DFT results

We ran rev-vdW-DF2 on HCl* → Cl* + H* on Cl-precovered Mo(110) (8.0 Cl atoms/nm²) (1.12 nm² cell) (remark: this method missed its lab check on clean surfaces' barriers; an adsorbed state may be short-lived; the layer rearranges into a higher form than its reference, and a lower one may exist; the saddle is mainly another motion than the bond's breaking) and found that its activation barrier from the adsorbed reactant is 0.40 eV.
We ran r²SCAN+rVV10//rev-vdW-DF2 on O2* → 2 O* over hfac-covered Rh(211) at an hfac density of 1.7 nm⁻² (1.78 nm² cell, hfac: hexafluoroacetylacetonate) (remark: the same calculation in rev-vdW-DF2 missed its lab check on clean surfaces' barriers; the layer has a lower arrangement that the search missed; the search may have missed a lower arrangement of the layer; the slab's lower magnetic state isn't used) and found that its activation barrier from the adsorbed reactant is 0.33 eV and its reverse activation barrier from the separately adsorbed products is 3.05 eV.
When *CH3CHCHC → *CH2CHCHC + *H over Ir(100) is calculated with r²SCAN+rVV10//rev-vdW-DF2 (remark: the same calculation in rev-vdW-DF2 missed its lab check), the activation barrier from the adsorbed reactant is 0.54 eV.
When the reaction Ru(C2H5)Cp(CO)2* → Ru(CH3CH)Cp(CO)2* + H* on Ru(10-15) precovered with 8.9 O per nm² (1.69 nm² cell) is calculated with r²SCAN+rVV10//rev-vdW-DF2 (remark: the same calculation in rev-vdW-DF2 missed its lab check on clean surfaces' barriers; the layer rearranges into a higher form than its reference, and a lower one may exist; the layer has a lower arrangement that the search missed; the search may have missed a lower arrangement of the layer), the activation barrier from the adsorbed reactant is 0.93 eV.